DFT results

At the r²SCAN level, a H-on-O substitution in ordered Hf0.5Zr0.5O2 (P2_1) (ordered alloy, 2a site coordinated by 2 Zr, 1 Hf and 1 O at an average distance of 2.21 Å) shows a minimum H–Zr interatomic distance in charge state 0 of 2.08 Å, a magnitude of the H displacement from its lattice site for defect charge 0 of 0.20 Å, a minimum H–Zr interatomic distance in charge state -1 of 2.03 Å and a magnitude of the H displacement from its lattice site for defect charge -1 of 0.46 Å.